Simulation summary

Compound & Space group & Method & Average interband contribution to Im(ε) in the 800–2500 nm range \\
\hline
orthorhombic NiTiAs2 & Pnma & r2SCAN & 34 \\
orthorhombic InAu6Ag5 & Immm & r2SCAN & 16 \\
tetragonal TiLaGe & I4/mmm & r2SCAN & 21 \\
Zr4CO & Pnc2 & r2SCAN & 32 \\
tetragonal Sn3Sc7N2 & I4/mmm & r2SCAN & 22 \\
trigonal Cu2MgYGe2 & P-3m1 & r2SCAN & 15 \\
monoclinic Zn5Au5Ag2 & C2/m & r2SCAN & 38 \\
hexagonal GaZnHf & P63/mmc & r2SCAN & 20 \\
tetragonal Al2AgV & P4/mmm & r2SCAN & 37 \\
Ca2PdSb2 & C2/m & r²SCAN+rVV10 & 14 \\
monoclinic PdCa2P2 & C2/m & r2SCAN & 5.0 \\
tetragonal Rh4MgGe6 & I-42m & r2SCAN & 20 \\